We ran GGA-PBE on Pt$_2$Ag$_2$MgPb (space group No. 44) (remark: doubtful: it includes the strain energy of another functional's geometry) and found that its ΔE$_{mix}$ vs. Imma PtAgPb and Imma PtAgMg is -4.846 meV atom⁻¹.